DFT results

At the r2SCAN+rVV10 level, wurtzite AlN with Ca on 8.33% of the cation sites and Ta on 4.17% of the cation sites (stress-free, one quasi-random Al42Ca4Ta2N48 cell, single domain) shows a clamped-ion piezoelectric stress constant e33 of -0.46 C/m², an ionic contribution to the piezoelectric coefficient e33 of 2.15 C/m² and an elastic stiffness coefficient C33, clamped-ion contribution of 426 GPa.

At the DLPNO-CCSD(T)/CBS//B3LYP-D4 plus ωB97M-V/SMD solvation level, cleavage of the Al–O bond of Al(OH)2(H2O)–OSi(OH)3, a molecular model of aluminum silicate, by HF together with H3O⁺ in water (3 extra explicit H2O, [preassociated etchant] = 1 M, via initial coordination of the entering group to the metal) (remark: this method missed its lab check; the metal has fewer neighbors than in many solids, so may react far more easily than its film; the metal may hold too few waters; ωB97M-V's barriers on metals are below measured ones; forms with a further bridge, which can be much lower, were left out) shows a Δ‡G at 25 °C (greatest increase from the reactants or any preceding local minimum) of 78.2 kJ mol⁻¹ and a log₁₀(k_TST/s⁻¹) per bond (25 °C, [preassociated etchant] = 1 M) of -0.9.

According to rev-vdW-DF2//r2SCAN+rVV10, the reaction MoO2Cl2 → MoOCl2* + O* on clean Ru(10-10) (0.92 nm² periodic slab model) (remark: not checked against measurements; its electronic state is in doubt; r2SCAN+rVV10's magnetism here may be an artefact) has a reaction energy before product desorption, relative to the separated reactants, with the surface annealed of -3.96 eV.

At the LAK on r2SCAN geometries level, an In atom (bonded to 6 O and 1 H; to 6 O without the defect; 2.30 Å from the defect) at interstitial H (charge -1; as H on metal; nearest metals Ga at 1.7 Å, Ga at 2.2 Å, In at 2.3 Å, In at 2.9 Å and Ga at 3.1 Å) in amorphous indium gallium oxide with an atomic In:Ga ratio of 1:1 (remark: such values missed their lab check, which had only other elements; a learned potential made the glass; usually not the lowest form at this charge; includes a lasting rearrangement of the glass) shows a C_Q (e²qQ/h) of ¹¹⁵In of -185 MHz.

At the HISS + transition-state theory with a kT/h prefactor level, a Si dangling bond (backed by one Ge, one O and one Si) near the interface of HfO2/SiO2 on Si0.75Ge0.25(001) strained to Si (0.6 Å into the Si0.75Ge0.25 from interface 1, the upper (001) face of Si0.75Ge0.25 against SiO2, total charge 0, reaction: Si• + HF → Si-F + H) (remark: one path at one site in one model; the released atom ends up bonded, not free; an end point may not be fully relaxed; the reactants have a lower arrangement; not checked against measurements) shows a log10 of the forward rate constant (s⁻¹) from the ZPE-corrected barrier at 125 °C of -0.5 and a log10 of the forward rate constant (s⁻¹) from the ZPE-corrected barrier at 400 °C of 5.2.

According to optB88-vdW//rev-vdW-DF2, CHNH* on Si-terminated t-MoSi2(112) (remark: the same calculation in rev-vdW-DF2 missed its lab check) has an energy of formation from CH4(g), NH3(g) and H2(g) of 1.45 eV.

According to r²SCAN, SiO2 in P3121 (low-quartz structure, shear plane (10-11), shear direction [-12-10], all other stresses zero) (remark: the indices depend on the axes' setting, which may be turned 180° about c from the usual one) has a strain perpendicular to the slip plane at a shear strain of 36.4% of -0.9 %, a strain perpendicular to the slip plane at a shear strain of 38.5% of -0.9 % and a strain perpendicular to the slip plane at a shear strain of 42% of -2.0 %.

At the ωB97X-D3(BJ) level, the gas-phase ligand exchange WF6 + AlI3 → WF5I + AlFI2 shows a d(W–I) of the new bond in the first product of 2.60 angstrom, a Mayer bond index for the W-I bond formed in the first product of 1.25, a Hirshfeld charge of W in the first product of 0.85 e, an Al-F distance (new bond, second product) of 1.64 angstrom, a Mayer bond order between the newly bonded Al and F atoms in the second product of 1.14 and a Hirshfeld charge on Al in the second product of 0.50 e.

According to r2SCAN-D4//ωB97X-D3(BJ), the gas-phase dissociation BiS → Bi + S (remark: not checked against measurements) has a BDE at 0 K of 3.38 eV.

At the ωB97X-D3(BJ) level, gaseous BuPO3H2⁺ (doublet, rearranged, cation of: butylphosphonic acid) shows an energy of zero-point vibrations of 4.222 eV.

According to r2SCAN ΔSCF on r2SCAN+rVV10 geometries, an O atom (bonded to C, and to 2 Hf of the surface) of intact adsorbed acetic acid on aminated monoclinic HfO2(001) (bridging NH2: 3.8 nm⁻², bridging OH: 3.8 nm⁻²) (at a coverage of 0.95/nm²) (remark: its lab check passed, but had no case like this; the surface is metastable, as it has a lower form; at best metastable, as a reacted form is lower; a bond of the surface opens) has an O 1s binding energy (referenced to the vacuum level of the adsorbate-free surface, calibrated to one measured line) of 535.93 eV, a XPS chemical shift of O 1s from the substrate component of 1.22 eV, an O 1s core-level shift excluding final-state screening, relative to the same line of the substrate of 0.39 eV and a core-hole screening contribution to the O 1s BE shift relative to the substrate signal of 0.83 eV.

At the r2SCAN-D4/SMD//B3LYP-D4 level, H3PO4-induced Si–O bond rupture in the HSQ model compound SiH(OH)2–OSiH3 in aqueous media (plus 3 explicit H2O, etchant conc. 1 M, proceeding associatively) (remark: this method missed its lab check) shows a Δ‡G at 25 °C (greatest increase from the reactants or any preceding local minimum) of 66.6 kJ mol⁻¹ and a per-bond log10 TST rate (rate in s⁻¹) for 1 M etchant at T = 25 °C of 1.1.

At the ωB97M-V//ωB97X-D3(BJ) level, the gas-phase dissociative electron attachment e⁻ + Ga(C5Me5)Me2 → Ga(C5Me5)Me⁻ (rearranged) + CH3 (remark: not checked against measurements) shows a minimum energy thermochemically required for the reaction at 0 K of 1.55 eV.

At the r2SCAN+rVV10 level, a surface Mo atom (bonded to O and 10 Mo, and to C of the adsorbate; 1.0 Å below the adsorbate-free surface's top heavy atom) beside reacted GaEt3 (split into C4H10Ga (on O) and C2H5 (on Mo)) on Mo(110), with half a layer of O in threefold hollows (2×1) (coverage 0.89 per nm²) (remark: other products may be lower) shows a Mo-O bond distance of 2.07 angstrom, a Mo-Mo bond length (min) of 2.56 angstrom, a longest Mo–Mo bond length of 3.25 angstrom and a Mo(surface)-C(adsorbate) bond distance of 2.30 angstrom.

At the r²SCAN level, interstitial S diffusion in ScAl3 in Pm-3m (remark: not checked against measurements) shows a classical energy barrier to three-dimensional migration (no ZPE) of 0.88 eV and a ZPE-corrected migration barrier for 3D diffusion of 0.89 eV.

At the transition-state theory on ωB97M-V//r2SCAN+rVV10 level, HfI4 adsorbed on amorphous Ta2O5 with 4.7 OH per nm² (1.27 nm² cell) (remark: not checked against measurements; includes a surface proton's move; one patch of a glass that a learned potential made; the slab has a lower form) shows a molecular desorption activation energy from the local Arrhenius slope at 250 °C of 2.66 eV, a log10 k_des (k_des in s⁻¹) for desorption of the intact molecule at 150 °C of -13.7, a log10 k_des (k_des in s⁻¹) for desorption of the intact molecule at 250 °C of -7.6, a log10 k_des (k_des in s⁻¹) for desorption of the intact molecule at 350 °C of -3.6 and a log10 k_des (k_des in s⁻¹) for desorption of the intact molecule at 450 °C of -0.6.

According to B3LYP-D4/C-PCM, the aqueous cleavage of the Ge-S bond of Ge(OH)3-SGeH3 (a cluster model of sulfur-passivated germanium) by HF (plus 3 explicit H2O, etchant conc. 1 M, proceeding associatively) (remark: this method missed its lab check; a lower path may exist) has a free energy rise between the two structures that determine the ωB97M-V barrier (25 °C) of 83.5 kJ mol⁻¹.

At the r²SCAN level, a Ga atom (bonded to 4 O; 2.95 Å from the defect) at interstitial H (charge -1; as a hydroxyl; nearest metals In at 2.7 Å, In at 2.8 Å, In at 2.9 Å, Ga at 2.9 Å and Ga at 2.9 Å) in amorphous In-Ga-Zn-O (In:Ga:Zn = 2:1:1) (remark: not checked against measurements; a learned potential made the glass; metals trap two of the electrons, and in HSE06 such forms are almost never as stable as charge +1; includes a lasting rearrangement of the glass; without the cell's charged background, about 0.2 eV higher per unit of positive charge; with the core hole its sign may differ) shows a Ga 1s XPS binding energy shift (initial-state approximation) referenced to the mean of all Ga sites in the defect-free film of 0.25 eV and an initial-state ΔBE(Ga 1s) vs. the same atom without the defect of -0.07 eV.

At the r²SCAN level, an O atom (bonded to 3 In; 3.92 Å from the defect) at an O vacancy (charge +2; the missing O was bonded to 1 In and 2 Ga; nearest metals Ga at 2.1 Å, In at 2.3 Å, Ga at 2.8 Å, In at 3.4 Å and Ga at 3.4 Å) in amorphous indium gallium oxide with an atomic In:Ga ratio of 3:1 (remark: such values missed their lab check; a learned potential made the glass; includes a lasting rearrangement of the glass) shows a ¹⁷O NMR quadrupolar coupling parameter C_Q of 5.69 MHz and a quadrupolar asymmetry of 0.37.

At the HSE06 level, substitutional Cl on the O site (ClO) in C-type Y2O3 (most favourable atomic arrangement for each defect charge) (remark: not checked against measurements) shows a defect relaxation volume for q = 0 of 14.0 Å^3.

At the r²SCAN level, an O atom (bonded to 2 Ga and 2 Zn; 3.97 Å from the defect) at interstitial H (charge +1; as a hydroxyl; nearest metals Ga at 2.4 Å, In at 2.4 Å, Zn at 2.5 Å, Ga at 2.6 Å and Ga at 2.9 Å) in amorphous In-Ga-Zn oxide (In:Ga:Zn = 2:3:1) (remark: such values missed their lab check; a learned potential made the glass) shows a ¹⁷O NMR quadrupolar coupling parameter C_Q of 3.69 MHz and a quadrupolar asymmetry of 0.68.

According to r2SCAN with a full core hole, an O atom (neighbours In at 2.05 Å (which has 6 O), In at 2.11 Å (6 O), In at 2.20 Å (6 O), In at 2.23 Å (6 O)) in amorphous In2O3 (defect-free, quenched sample 4, 1 eV broadening, energy scale calibrated to ZnO's measured peak) (remark: such values missed their lab check; a learned potential made the glass) has an O K-edge absorption onset at a cross section of 0.25 Mb of 532.20 eV, an O K-edge XAS centroid (528–548 eV) of 538.24 eV, an oxygen K-edge absorption peak energy (1st of 2 peaks) of 533.8 eV and a hν at the 2nd of 2 O K-edge absorption maxima of 537.3 eV.

According to HSE06 on r2SCAN geometries, a Ga atom (bonded to 5 O; 2.89 Å from the defect) at interstitial H (charge +1; as a hydroxyl; nearest metals Ga at 2.5 Å, Ga at 2.5 Å, In at 2.6 Å, Ga at 2.9 Å and Ga at 3.3 Å) in amorphous In-Ga-Zn-O (In:Ga:Zn = 1:2:1) (remark: such values missed their lab check; a learned potential made the glass) has a ⁷¹Ga quadrupole coupling C_Q (eQV_zz/h) of -34.1 MHz.

At the HSE06 level, a P vacancy (VP) in InP (charge +2, spin 1/2, about C3v symmetry, nucleus: In with 3 P at 2.51 Å, 4.64 Å from the atom with the most spin) (remark: this charge is never the stable one; the isotropic part lacks core polarization) shows a smallest-magnitude principal component of the indium-115 hyperfine interaction of 25.0 MHz, an indium-115 hyperfine tensor eigenvalue with the second-largest absolute value of 25.0 MHz and a largest-magnitude principal component of the indium-115 hyperfine interaction of 125 MHz.

According to r2SCAN with a full core hole, an O atom (neighbours Ga at 2.05 Å (which has 6 O), Zn at 2.05 Å (5 O), Ga at 2.09 Å (4 O), In at 2.15 Å (5 O); 2.85 Å from the defect) at an O vacancy (charge 0; the missing O was bonded to 2 Ga and 1 Zn; nearest metals Ga at 1.6 Å, Zn at 1.6 Å, Ga at 1.7 Å, Zn at 3.1 Å and In at 3.3 Å) in amorphous InGaZnO4 (remark: such values missed their lab check; a learned potential made the glass) has an O K-edge absorption onset shift relative to the same atom without the defect of -0.04 eV and an E_centroid(with defect) − E_centroid(without defect) for the same atom's O K-edge absorption of -0.12 eV.

According to transition-state theory on ωB97M-V//r2SCAN+rVV10, the etch step (*Si)2SiCl2 + HCl(g) → (*Si)SiCl3 + *SiH (HCl breaking the Si-Si back bond; once the site has reacted with 1 HCl) on Si(111), with one H on each top Si atom (1.15 nm² cell) (remark: r2SCAN+rVV10 missed its lab check on barriers) has a log10 of the rate of passing over the activation barrier in s⁻¹ per available site, gas reactant at 1 Torr, 25 °C of -27.3, a log10 of the rate of passing over the activation barrier in s⁻¹ per available site, gas reactant at 1 Torr, 250 °C of -14.3, a log10 of the rate of passing over the activation barrier in s⁻¹ per available site, gas reactant at 1 Torr, 600 °C of -7.3, a log10 of the surface reaction rate constant in s⁻¹ at 25 °C, from the adsorbed state of -20.9 and a log10 of the surface reaction rate constant in s⁻¹ at 250 °C, from the adsorbed state of -6.9.

At the ωB97X-D3(BJ) level, the gas-phase insertion TS for SiCl(CH3)3 + SiCl2 → CH3SiCl(CH3)SiCl2CH3 (on the singlet surface) shows a breaking silicon–carbon bond distance of 2.23 angstrom, a MBO of the breaking Si–C bond of 0.49, a d(Si–Si) of the forming bond of 2.32 angstrom, a forming-bond Si-Si bond order (Mayer) of 0.83, an incipient Si–C bond distance of 2.10 angstrom and a Mayer bond order of the incipient Si···C bond of 0.69.

At the LAK level, NiPdSi in P-62m (r2SCAN structure) shows a ρλ along the a axis at constant λ of 21.9 ×10⁻¹⁶ Ω m², a ρ₀λ product along c (constant mean free path approximation) of 16.1 ×10⁻¹⁶ Ω m² and a ρλ product (constant mean free path, from the direction-averaged conductivity) of 19.6 ×10⁻¹⁶ Ω m².

At the PBEsol ΔSCF on r2SCAN+rVV10 geometries level, an F atom (bonded to C; one of 12 alike) of gaseous bis(hexafluoroacetylacetonato)palladium (Pd(hfac)2) (single molecule in vacuum) (remark: its lab check passed, but lacked some of these elements) shows a F 1s core ionization energy (vacuum-level reference, calibrated using one measured peak) of 694.21 eV and a chemical shift ΔEb of the fluorine 1s binding energy relative to fluorine bonded to hydrogen in HF vapour of -0.10 eV.

At the r²SCAN level, a Zn atom (bonded to 3 O; to 4 O without the defect; 2.19 Å from the defect) at an O vacancy (charge 0; the missing O was bonded to 1 In and 2 Zn; nearest metals In at 1.8 Å, Zn at 1.8 Å, Zn at 2.2 Å, Zn at 2.8 Å and In at 3.4 Å) in amorphous In-Ga-Zn-O (In:Ga:Zn = 1:1:2) (remark: not checked against measurements; a learned potential made the glass; with the core hole its sign may differ) shows a Zn 1s XPS binding energy shift (initial-state approximation) referenced to the mean of all Zn sites in the defect-free film of 0.51 eV and an initial-state ΔBE(Zn 1s) vs. the same atom without the defect of 0.59 eV.

According to rev-vdW-DF2//r2SCAN+rVV10, the reaction Zr(acac)* + F* + Sn(acac)2(g) → Zr(acac)2* + SnF(acac)(g) at a top Zr atom (originally bonded to 6 F) on β-ZrF4 (-111) surface (in-plane supercell area: 1.80 nm2) (remark: not checked against measurements) has a reaction energy of the ligand's uptake of -0.26 eV.

According to ωB97M(2)//PBE0-D3(BJ), the gas-phase reaction SiF3(NHMe) → SiHF3 + HN=CH2 (remark: not checked against measurements) has a ΔH‡_298K for a single step of 344.7 kJ mol⁻¹.